Calculated properties

When O7 P2 Pb1 (space group P2₁) is calculated with r²SCAN shifted to the HSE06 gap, the principal index of refraction at λ = 589 nm with vibration direction 3° from c is 1.72, the b-axis refractive index at 589 nm is 1.78 and the refractive index at 589 nm nearly parallel to a* is 1.80.
We ran r²SCAN+rVV10 on C6H8Ag2N4O6S (space group P-1) and found that its V_zz(S) is 0.60 ×10²¹ V/m², its asymmetry parameter η of the S EFG tensor is 0.83, its S quadrupolar coupling constant C_Q (absolute value) is 1.01 MHz and its highest zero-field quadrupole resonance frequency of the S nuclei is 0.563 MHz.
When Y2Ru3Pt (space group R-3m) is calculated with r2SCAN, the mean net atomic charge of Y from Bader analysis is 1.66 e, the mean net atomic charge of Ru from Bader analysis is -0.66 e and the mean net atomic charge of Pt from Bader analysis is -1.33 e.
When orthorhombic perovskite SrSnO₃ (space group Pnma) is calculated with r2SCAN, the mean net atomic charge of Sr from Bader analysis is 1.63 e, the mean net atomic charge of Sn from Bader analysis is 2.58 e and the mean net atomic charge of O from Bader analysis is -1.40 e.
We ran r2SCAN on PtInSn (space group F-43m) and found that its modulus of elasticity in shear is 33.7 GPa, its modulus of elasticity is 91.7 GPa, its Poisson's ratio ν is 0.36, its crystal density is 10.7 g/cm^3, its bulk modulus is 108 GPa and its universal elastic anisotropy index is 0.00.
When F6 Li1 Pa1 (space group R3̄) is calculated with r2SCAN, the ΔE_hull is 0.0 meV per atom, the cohesive energy is 5.49 eV per atom, the crystal density is 5.17 g/cm^3 and the ΔH_f (incl. SOC) is -3.855 eV per atom.
When Ba4MnTaO8 (space group Cmmm) is calculated with r²SCAN+U, the formation energy is -3.06 eV per atom.
When B1 C1 W3 (space group Cmcm) is calculated with r2SCAN, the average interband ε₂ between 800 and 2500 nm is 50.
When P1 Sb3 Ti5 (space group P6₃/mcm) is calculated with r2SCAN, the R at λ = 450 nm is 43 %, the R at λ = 550 nm is 47 %, the R at λ = 633 nm is 52 % and the R at λ = 650 nm is 53 %.
When LiPr2OsO6 (space group P21/c) is calculated with r2SCAN, the mean Bader atomic volume of lithium is 2.9 Å^3, the mean Bader atomic volume of praseodymium is 16.5 Å^3, the mean Bader atomic volume of osmium is 10.4 Å^3 and the mean Bader atomic volume of oxygen is 12.8 Å^3.
When La3Sb2Te (space group Immm) is calculated with r²SCAN+rVV10, the D(E_F) with spin-orbit interaction is 0.35 per eV per atom.
We ran r²SCAN+rVV10 on Al2SeSCl2 (space group Cm) and found that its d_NN(Al–Cl) is 2.10 Å, its d_NN(Al–S) is 2.30 Å and its d_NN(Al–Se) is 2.40 Å.